Formula  Symmetry  Functional  Result
Ag2 Au3 Pt2  C2/m  r2SCAN meta-GGA  interband imaginary permittivity ε″ at 0.5 eV 62; interband imaginary permittivity ε″ at 0.75 eV 39; interband imaginary permittivity ε″ at 1 eV 30; interband imaginary permittivity ε″ at 1.25 eV 23; interband imaginary permittivity ε″ at 1.5 eV 20; interband imaginary permittivity ε″ at 2 eV 16
In6 Sc1 Zr1  P4/mmm  r2SCAN meta-GGA  interband imaginary permittivity ε″ at 3 eV 15; interband imaginary permittivity ε″ at 5 eV 9.1
Ba2PdAu  Fm-3m  r2SCAN meta-GGA  interband imaginary permittivity ε″ at 3 eV 9.5; interband imaginary permittivity ε″ at 5 eV 7.4
Al2 Ca1 Mg3  C2/m  r2SCAN meta-GGA  interband imaginary permittivity ε″ at 0.5 eV 68; interband imaginary permittivity ε″ at 0.75 eV 54; interband imaginary permittivity ε″ at 1 eV 59; interband imaginary permittivity ε″ at 1.25 eV 50; interband imaginary permittivity ε″ at 1.5 eV 39; interband imaginary permittivity ε″ at 2 eV 25
S1 Sn1 Y2  R3m  r2SCAN meta-GGA  interband imaginary permittivity ε″ at 3 eV 9.4; interband imaginary permittivity ε″ at 5 eV 6.5
Au2 Bi2 Sb1  R-3m  r²SCAN+rVV10  interband imaginary permittivity ε″ at 3 eV 4.5; interband imaginary permittivity ε″ at 5 eV 2.6
Ba2 Ca2 Mg15  R-3m  r2SCAN meta-GGA  interband imaginary permittivity ε″ at 0.5 eV 108; interband imaginary permittivity ε″ at 0.75 eV 69; interband imaginary permittivity ε″ at 1 eV 50; interband imaginary permittivity ε″ at 1.25 eV 33; interband imaginary permittivity ε″ at 1.5 eV 22; interband imaginary permittivity ε″ at 2 eV 10
Co1 Hf1 Sc2  Pnma  r2SCAN meta-GGA  interband imaginary permittivity ε″ at 3 eV 16; interband imaginary permittivity ε″ at 5 eV 6.9
Bi1 Pt1 Zr6  Pm-3  r2SCAN meta-GGA  interband imaginary permittivity ε″ at 0.5 eV 83; interband imaginary permittivity ε″ at 0.75 eV 58; interband imaginary permittivity ε″ at 1 eV 53; interband imaginary permittivity ε″ at 1.25 eV 50; interband imaginary permittivity ε″ at 1.5 eV 53; interband imaginary permittivity ε″ at 2 eV 24
Co1 Ge4 Ir2  C2/m  r2SCAN meta-GGA  interband imaginary permittivity ε″ at 3 eV 15; interband imaginary permittivity ε″ at 5 eV 13
Ir6 Rh5 Zn1  Immm  r2SCAN meta-GGA  interband imaginary permittivity ε″ at 0.5 eV 255; interband imaginary permittivity ε″ at 0.75 eV 159; interband imaginary permittivity ε″ at 1 eV 109; interband imaginary permittivity ε″ at 1.25 eV 79; interband imaginary permittivity ε″ at 1.5 eV 58; interband imaginary permittivity ε″ at 2 eV 35
Ge2 La5 Ru1  Pbam  r2SCAN meta-GGA  interband imaginary permittivity ε″ at 3 eV 16; interband imaginary permittivity ε″ at 5 eV 10
Au6 Ge3 Sr2  P-62m  r2SCAN meta-GGA  interband imaginary permittivity ε″ at 3 eV 10; interband imaginary permittivity ε″ at 5 eV 5.1
Co1 Cu1 Ir1 Si1  F-43m  r2SCAN meta-GGA  interband imaginary permittivity ε″ at 0.5 eV 35; interband imaginary permittivity ε″ at 0.75 eV 51; interband imaginary permittivity ε″ at 1 eV 47; interband imaginary permittivity ε″ at 1.25 eV 46; interband imaginary permittivity ε″ at 1.5 eV 26; interband imaginary permittivity ε″ at 2 eV 15
N4 Ru1 Zr6  Cmcm  r2SCAN meta-GGA  interband imaginary permittivity ε″ at 3 eV 9.1; interband imaginary permittivity ε″ at 5 eV 7.5
Cd1 In6 K1  P4/mmm  r2SCAN meta-GGA  interband imaginary permittivity ε″ at 0.5 eV 106; interband imaginary permittivity ε″ at 0.75 eV 73; interband imaginary permittivity ε″ at 1 eV 45; interband imaginary permittivity ε″ at 1.25 eV 30; interband imaginary permittivity ε″ at 1.5 eV 27; interband imaginary permittivity ε″ at 2 eV 18
Fe4 Pd4 Pt1  I4/mmm  r2SCAN meta-GGA  interband imaginary permittivity ε″ at 3 eV 14; interband imaginary permittivity ε″ at 5 eV 5.5
Cu1 Ge3 Pd4 Sr2  P-4m2  r2SCAN meta-GGA  interband imaginary permittivity ε″ at 3 eV 7.2; interband imaginary permittivity ε″ at 5 eV 5.4
Pt5 Sc1  C2/m  r2SCAN meta-GGA  interband imaginary permittivity ε″ at 0.5 eV 114; interband imaginary permittivity ε″ at 0.75 eV 65; interband imaginary permittivity ε″ at 1 eV 47; interband imaginary permittivity ε″ at 1.25 eV 37; interband imaginary permittivity ε″ at 1.5 eV 33; interband imaginary permittivity ε″ at 2 eV 24
LaScGe3  P63/mmc  r2SCAN meta-GGA  interband imaginary permittivity ε″ at 3 eV 16; interband imaginary permittivity ε″ at 5 eV 8.7
Al1 Ni2 Zn1  P4/mmm  r2SCAN meta-GGA  interband imaginary permittivity ε″ at 3 eV 5.9; interband imaginary permittivity ε″ at 5 eV 7.5
B6 Eu3 Rh8  Fmmm  r2SCAN meta-GGA  interband imaginary permittivity ε″ at 3 eV 12; interband imaginary permittivity ε″ at 5 eV 7.4
B2 Ir7 Sc3  Cmmm  r2SCAN meta-GGA  interband imaginary permittivity ε″ at 0.5 eV 32; interband imaginary permittivity ε″ at 0.75 eV 26; interband imaginary permittivity ε″ at 1 eV 29; interband imaginary permittivity ε″ at 1.25 eV 26; interband imaginary permittivity ε″ at 1.5 eV 28; interband imaginary permittivity ε″ at 2 eV 22
Ag1 Mg2 Pd3  P4/mmm  r2SCAN meta-GGA  interband imaginary permittivity ε″ at 3 eV 7.5; interband imaginary permittivity ε″ at 5 eV 4.4
Au4 K1 Sn6  Fddd  r2SCAN meta-GGA  interband imaginary permittivity ε″ at 3 eV 13; interband imaginary permittivity ε″ at 5 eV 4.9
Au3 In4 N5 Sr8  Immm  r2SCAN meta-GGA  interband imaginary permittivity ε″ at 3 eV 12; interband imaginary permittivity ε″ at 5 eV 4.0
Ti5NbSb2  P-4m2  r2SCAN meta-GGA  interband imaginary permittivity ε″ at 0.5 eV 74; interband imaginary permittivity ε″ at 0.75 eV 57; interband imaginary permittivity ε″ at 1 eV 41; interband imaginary permittivity ε″ at 1.25 eV 32; interband imaginary permittivity ε″ at 1.5 eV 29; interband imaginary permittivity ε″ at 2 eV 25
MgCoSi  Pnma  r2SCAN meta-GGA  interband imaginary permittivity ε″ at 3 eV 12; interband imaginary permittivity ε″ at 5 eV 8.5
As1 Ba1 Pd1  I4<sub>1</sub>md  r²SCAN+rVV10  interband imaginary permittivity ε″ at 0.5 eV 23; interband imaginary permittivity ε″ at 0.75 eV 20; interband imaginary permittivity ε″ at 1 eV 16; interband imaginary permittivity ε″ at 1.25 eV 11; interband imaginary permittivity ε″ at 1.5 eV 9.9; interband imaginary permittivity ε″ at 2 eV 8.8
Ga3 Ni2 Y1  P6/mmm  r2SCAN meta-GGA  interband imaginary permittivity ε″ at 0.5 eV 79; interband imaginary permittivity ε″ at 0.75 eV 26; interband imaginary permittivity ε″ at 1 eV 13; interband imaginary permittivity ε″ at 1.25 eV 9.5; interband imaginary permittivity ε″ at 1.5 eV 9.6; interband imaginary permittivity ε″ at 2 eV 18
B2 La3 N3 Pd2  I4/mmm  r2SCAN meta-GGA  interband imaginary permittivity ε″ at 0.5 eV 25; interband imaginary permittivity ε″ at 0.75 eV 15; interband imaginary permittivity ε″ at 1 eV 11; interband imaginary permittivity ε″ at 1.25 eV 7.8; interband imaginary permittivity ε″ at 1.5 eV 6.0; interband imaginary permittivity ε″ at 2 eV 4.1
C2 N1 O1 Ti4  P2/m  r2SCAN meta-GGA  interband imaginary permittivity ε″ at 0.5 eV 25; interband imaginary permittivity ε″ at 0.75 eV 21; interband imaginary permittivity ε″ at 1 eV 13; interband imaginary permittivity ε″ at 1.25 eV 14; interband imaginary permittivity ε″ at 1.5 eV 12; interband imaginary permittivity ε″ at 2 eV 6.5